Relaxed structures from a DFT study of O on Se's site next to interstitial H in WSe2 (P63/mmc); 2H polytype, at the measured lattice

They can include metastable forms, forms that only their symmetry keeps from distorting, and reference structures, such as a clean host or a free molecule. Many lattices were held, and may come from another functional. Learned potentials proposed many of the starting structures, and made any amorphous part.

A supercell with the defect (1 H, 1 O, 79 Se and 40 W atoms, net moment 1 μB), relaxed in r2SCAN:
121
Lattice="6.564 -11.3692 0 3.282 0 12.96 -11.487 -8.5269 0" pbc="T T T"
Se -3.289 -18.951 1.571
Se -4.931 -16.109 1.569
Se -1.65 -16.107 1.572
Se -6.565 -13.262 1.569
Se -3.296 -13.261 1.569
Se -0.007 -13.264 1.572
Se 3.276 -13.268 1.577
Se -8.213 -10.424 1.57
Se -4.932 -10.431 1.569
Se -1.647 -10.422 1.572
Se 1.635 -10.424 1.575
Se 4.916 -10.426 1.575
Se -6.57 -7.582 1.572
Se -3.287 -7.582 1.574
Se -0.006 -7.582 1.575
Se 3.277 -7.583 1.576
Se -4.928 -4.739 1.573
Se -1.647 -4.74 1.578
Se 1.636 -4.741 1.577
Se -0.008 -1.9 1.575
W -4.929 -18.003 3.238
W -1.648 -18.004 3.237
W -6.568 -15.158 3.239
W -3.292 -15.159 3.236
W -0.008 -15.16 3.238
W -8.208 -12.317 3.239
W -4.931 -12.318 3.244
W -1.65 -12.318 3.238
W 1.634 -12.319 3.241
W 4.918 -12.32 3.244
W -9.853 -9.477 3.239
W -6.572 -9.479 3.237
W -3.292 -9.478 3.238
W -0.005 -9.476 3.241
W 3.277 -9.477 3.242
W -4.93 -6.636 3.24
W -1.647 -6.636 3.243
W 1.636 -6.636 3.243
W -3.289 -3.793 3.243
W -0.005 -3.792 3.243
Se -3.287 -18.949 4.905
Se -4.929 -16.108 4.904
Se -1.65 -16.108 4.904
Se -6.571 -13.264 4.909
Se -3.289 -13.268 4.905
Se -0.009 -13.267 4.904
Se 3.276 -13.267 4.91
Se -8.212 -10.423 4.906
Se -4.932 -10.423 4.909
Se -1.649 -10.423 4.904
Se 1.635 -10.424 4.909
Se 4.92 -10.423 4.909
Se -6.571 -7.583 4.905
Se -3.291 -7.585 4.907
Se -0.004 -7.583 4.909
Se 3.28 -7.581 4.908
Se -4.932 -4.741 4.907
Se -1.646 -4.74 4.91
Se 1.64 -4.739 4.908
Se -0.004 -1.897 4.91
Se -3.284 -15.143 8.049
Se -1.63 -12.314 7.955
Se -0.007 -9.471 8.05
Se -1.629 -17.994 8.06
Se 3.296 -15.157 8.07
Se 0.023 -15.144 8.051
Se -4.907 -12.33 8.051
Se 1.643 -12.329 8.05
Se 4.927 -12.317 8.071
Se -6.551 -9.474 8.063
Se -3.257 -9.466 8.052
Se 3.287 -9.476 8.064
Se 6.573 -9.466 8.067
Se -4.906 -6.624 8.069
Se -1.631 -6.626 8.071
Se 1.644 -6.635 8.072
Se 4.927 -6.632 8.07
Se 0.013 -3.79 8.074
Se 3.296 -3.792 8.071
Se 1.65 -0.946 8.071
W -1.631 -16.082 9.714
W 1.652 -16.094 9.736
W 3.276 -13.266 9.736
W -3.214 -13.229 9.678
W -0.046 -13.23 9.68
W -1.631 -10.483 9.68
W -4.895 -10.429 9.717
W 1.63 -10.431 9.718
W 4.931 -10.418 9.734
W 8.218 -10.412 9.731
W -6.55 -7.574 9.73
W -3.264 -7.58 9.735
W -0.003 -7.589 9.735
W 3.287 -7.584 9.736
W 6.575 -7.566 9.732
W -1.631 -4.735 9.742
W 1.657 -4.74 9.741
W 4.944 -4.738 9.734
W 0.007 -1.891 9.738
W 3.298 -1.895 9.734
O -1.626 -12.314 10.886
Se -1.627 -17.978 11.389
Se 3.288 -15.155 11.407
Se -3.245 -15.103 11.382
Se -0.02 -15.106 11.383
Se -4.851 -12.316 11.383
Se 1.588 -12.318 11.384
Se 4.921 -12.313 11.401
Se -6.537 -9.476 11.391
Se -3.241 -9.522 11.384
Se -0.025 -9.525 11.385
Se 3.275 -9.486 11.395
Se 6.578 -9.461 11.399
Se -4.911 -6.628 11.399
Se -1.632 -6.635 11.408
Se 1.643 -6.645 11.402
Se 4.933 -6.63 11.401
Se 0.014 -3.786 11.408
Se 3.306 -3.788 11.405
Se 1.655 -0.939 11.398
H -1.62 -12.312 11.87

A supercell with the defect (1 H, 1 O, 47 Se and 24 W atoms, net moment 1 μB), relaxed in r2SCAN:
73
Lattice="-9.846 5.6846 0 -9.846 -5.6846 0 3.282 0 12.96" pbc="T T T"
Se -8.193 -4.738 1.564
Se -13.12 -1.899 1.564
Se -9.833 -1.896 1.564
Se -6.545 -1.892 1.561
Se -3.279 -1.893 1.564
Se -14.758 0.946 1.563
Se -11.479 0.945 1.563
Se -8.194 0.945 1.563
Se -4.913 0.937 1.563
Se -1.631 0.945 1.562
Se -9.838 3.789 1.561
Se -6.554 3.784 1.563
W -9.833 -3.791 3.229
W -6.55 -3.788 3.23
W -14.759 -0.949 3.23
W -11.475 -0.95 3.228
W -8.189 -0.95 3.23
W -4.913 -0.948 3.24
W -1.63 -0.948 3.231
W -13.117 1.894 3.231
W -9.835 1.896 3.228
W -6.551 1.89 3.231
W -3.27 1.89 3.23
W -8.194 4.734 3.228
Se -8.193 -4.74 4.896
Se -13.118 -1.898 4.895
Se -9.835 -1.895 4.895
Se -6.555 -1.898 4.903
Se -3.271 -1.898 4.899
Se -14.758 0.945 4.897
Se -11.475 0.945 4.896
Se -8.196 0.945 4.896
Se -4.912 0.949 4.903
Se -1.627 0.947 4.896
Se -9.835 3.789 4.895
Se -6.554 3.786 4.896
Se -1.646 -0.949 7.94
Se -9.875 -3.785 8.063
Se -6.576 -3.79 8.067
Se -4.925 -0.96 8.059
Se -14.779 -0.948 8.075
Se -11.494 -0.939 8.071
Se -8.21 -0.942 8.076
Se -13.145 1.914 8.061
Se -9.84 1.913 8.062
Se -6.567 1.893 8.071
Se -3.269 1.903 8.062
Se -8.219 4.722 8.062
W -8.226 -4.741 9.722
W -13.132 -1.889 9.738
W -9.86 -1.888 9.739
W -6.567 -1.9 9.737
W -3.219 -1.847 9.681
W -4.914 0.94 9.724
W -1.652 0.857 9.68
W -14.785 0.955 9.736
W -11.495 0.969 9.725
W -8.208 0.954 9.74
W -9.926 3.835 9.685
W -6.577 3.782 9.74
O -1.648 -0.951 10.929
Se -9.891 -3.837 11.38
Se -6.584 -3.795 11.4
Se -14.777 -0.944 11.404
Se -11.494 -0.928 11.4
Se -8.208 -0.947 11.405
Se -4.869 -0.949 11.388
Se -3.251 1.845 11.386
Se -6.557 1.888 11.402
Se -13.113 1.954 11.383
Se -9.882 1.957 11.387
Se -8.273 4.738 11.384
H -1.652 -0.959 11.919

A supercell with the defect (1 H, 1 O, 47 Se and 24 W atoms, net moment 1 μB), relaxed in HSE06:
73
Lattice="-9.846 5.6846 0 -9.846 -5.6846 0 3.282 0 12.96" pbc="T T T"
Se -8.189 -4.737 1.576
Se -13.116 -1.898 1.576
Se -9.83 -1.895 1.575
Se -6.543 -1.892 1.577
Se -3.275 -1.892 1.579
Se -14.754 0.948 1.574
Se -11.475 0.947 1.575
Se -8.19 0.946 1.575
Se -4.909 0.939 1.577
Se -1.628 0.946 1.575
Se -9.834 3.791 1.573
Se -6.551 3.786 1.575
W -9.83 -3.79 3.228
W -6.547 -3.789 3.23
W -14.755 -0.947 3.229
W -11.472 -0.948 3.227
W -8.187 -0.948 3.23
W -4.91 -0.947 3.24
W -1.626 -0.946 3.23
W -13.114 1.894 3.23
W -9.831 1.896 3.227
W -6.548 1.892 3.23
W -3.267 1.892 3.231
W -8.191 4.736 3.228
Se -8.19 -4.738 4.883
Se -13.114 -1.895 4.882
Se -9.832 -1.895 4.882
Se -6.552 -1.897 4.889
Se -3.267 -1.897 4.886
Se -14.754 0.946 4.884
Se -11.471 0.946 4.883
Se -8.192 0.948 4.883
Se -1.624 0.948 4.883
Se -4.909 0.951 4.89
Se -9.832 3.789 4.882
Se -6.55 3.789 4.883
Se -1.651 -0.953 7.943
Se -9.881 -3.787 8.078
Se -6.578 -3.79 8.077
Se -4.925 -0.962 8.074
Se -14.784 -0.949 8.086
Se -11.499 -0.938 8.082
Se -8.215 -0.944 8.087
Se -13.15 1.915 8.076
Se -9.841 1.917 8.078
Se -6.569 1.892 8.083
Se -3.268 1.901 8.079
Se -8.224 4.719 8.077
W -8.226 -4.741 9.721
W -13.135 -1.884 9.738
W -9.866 -1.884 9.737
W -6.573 -1.903 9.737
W -3.215 -1.844 9.684
W -1.652 0.841 9.682
W -4.917 0.939 9.725
W -14.791 0.953 9.736
W -11.498 0.967 9.723
W -8.207 0.951 9.739
W -9.938 3.841 9.687
W -6.577 3.779 9.74
O -1.654 -0.957 10.935
Se -9.892 -3.834 11.364
Se -6.588 -3.796 11.388
Se -4.876 -0.951 11.374
Se -14.781 -0.945 11.394
Se -11.498 -0.926 11.388
Se -8.213 -0.948 11.392
Se -3.252 1.846 11.371
Se -13.119 1.949 11.367
Se -6.558 1.885 11.39
Se -9.882 1.954 11.371
Se -8.272 4.737 11.369
H -1.662 -0.968 11.919

A supercell with the defect (1 H, 1 O, 47 Se and 24 W atoms, net moment 1 μB), relaxed in PBEsol:
73
Lattice="-9.846 5.6846 0 -9.846 -5.6846 0 3.282 0 12.96" pbc="T T T"
Se -8.191 -4.738 1.56
Se -13.118 -1.899 1.56
Se -9.83 -1.897 1.561
Se -6.541 -1.893 1.556
Se -3.277 -1.892 1.561
Se -14.756 0.947 1.561
Se -11.476 0.946 1.561
Se -8.191 0.944 1.559
Se -4.91 0.936 1.559
Se -1.629 0.943 1.559
Se -9.836 3.79 1.556
Se -6.552 3.784 1.561
W -9.83 -3.792 3.23
W -6.548 -3.787 3.231
W -11.472 -0.951 3.228
W -8.185 -0.951 3.23
W -14.755 -0.949 3.231
W -4.91 -0.947 3.241
W -1.628 -0.949 3.232
W -13.114 1.895 3.232
W -9.832 1.897 3.228
W -6.547 1.889 3.231
W -3.268 1.889 3.231
W -8.192 4.734 3.229
Se -8.19 -4.74 4.899
Se -13.115 -1.899 4.898
Se -9.832 -1.896 4.898
Se -6.552 -1.898 4.908
Se -3.269 -1.898 4.905
Se -14.756 0.945 4.9
Se -11.472 0.944 4.899
Se -8.193 0.945 4.899
Se -4.91 0.949 4.907
Se -1.625 0.947 4.9
Se -9.833 3.789 4.9
Se -6.551 3.786 4.899
Se -1.649 -0.948 7.942
Se -9.877 -3.785 8.059
Se -6.577 -3.789 8.064
Se -4.928 -0.958 8.056
Se -14.781 -0.948 8.072
Se -11.496 -0.94 8.069
Se -8.212 -0.941 8.073
Se -13.147 1.913 8.058
Se -9.843 1.911 8.058
Se -6.57 1.894 8.068
Se -3.274 1.904 8.059
Se -8.22 4.721 8.058
W -8.229 -4.742 9.722
W -13.135 -1.892 9.739
W -9.861 -1.891 9.739
W -6.569 -1.899 9.737
W -3.228 -1.849 9.684
W -4.917 0.94 9.726
W -1.657 0.866 9.684
W -14.786 0.956 9.736
W -11.497 0.969 9.725
W -8.213 0.955 9.74
W -9.923 3.83 9.687
W -6.58 3.783 9.74
O -1.651 -0.95 10.902
Se -9.892 -3.834 11.385
Se -6.587 -3.795 11.404
Se -14.779 -0.943 11.408
Se -11.496 -0.928 11.403
Se -8.209 -0.947 11.409
Se -4.875 -0.95 11.394
Se -3.256 1.85 11.393
Se -6.559 1.888 11.407
Se -13.118 1.951 11.387
Se -9.882 1.954 11.392
Se -8.273 4.737 11.389
H -1.656 -0.955 11.911

A supercell with the defect (1 H, 1 O, 47 Se and 24 W atoms, net moment 1 μB), relaxed in RPBE:
73
Lattice="-9.846 5.6846 0 -9.846 -5.6846 0 3.282 0 12.96" pbc="T T T"
Se -8.193 -4.737 1.539
Se -13.121 -1.898 1.539
Se -9.835 -1.896 1.539
Se -6.545 -1.892 1.533
Se -3.281 -1.891 1.537
Se -14.76 0.947 1.538
Se -11.479 0.946 1.541
Se -8.194 0.946 1.537
Se -4.914 0.936 1.534
Se -1.631 0.945 1.538
Se -9.839 3.79 1.536
Se -6.555 3.785 1.54
W -9.833 -3.791 3.229
W -6.551 -3.787 3.229
W -11.476 -0.951 3.228
W -8.189 -0.95 3.228
W -14.759 -0.948 3.23
W -4.913 -0.946 3.238
W -1.632 -0.948 3.23
W -13.118 1.896 3.23
W -9.834 1.898 3.228
W -6.55 1.889 3.23
W -3.272 1.889 3.229
W -8.195 4.735 3.228
Se -8.194 -4.74 4.919
Se -13.119 -1.899 4.918
Se -9.835 -1.895 4.919
Se -6.556 -1.897 4.924
Se -3.274 -1.897 4.924
Se -14.759 0.946 4.92
Se -11.477 0.945 4.918
Se -8.197 0.945 4.919
Se -4.913 0.949 4.927
Se -1.629 0.947 4.918
Se -9.837 3.789 4.919
Se -6.555 3.786 4.918
Se -1.645 -0.949 7.93
Se -9.874 -3.786 8.04
Se -6.574 -3.789 8.042
Se -4.925 -0.959 8.038
Se -14.778 -0.947 8.049
Se -11.494 -0.94 8.046
Se -13.142 1.914 8.037
Se -9.838 1.911 8.037
Se -6.566 1.892 8.048
Se -3.272 1.901 8.039
Se -8.217 4.721 8.037
Se -8.208 -0.942 8.05
W -8.224 -4.743 9.722
W -13.133 -1.892 9.737
W -9.857 -1.89 9.737
W -6.567 -1.899 9.737
W -3.227 -1.852 9.687
W -4.914 0.939 9.727
W -1.653 0.869 9.686
W -14.782 0.955 9.734
W -11.493 0.968 9.723
W -8.209 0.953 9.739
W -9.917 3.828 9.689
W -6.575 3.783 9.738
O -1.648 -0.95 10.953
Se -9.886 -3.833 11.404
Se -6.581 -3.795 11.422
Se -4.874 -0.951 11.416
Se -14.776 -0.943 11.427
Se -11.493 -0.929 11.42
Se -8.208 -0.947 11.429
Se -13.113 1.947 11.407
Se -6.557 1.889 11.425
Se -3.254 1.851 11.414
Se -9.878 1.952 11.412
Se -8.266 4.736 11.409
H -1.653 -0.957 11.95
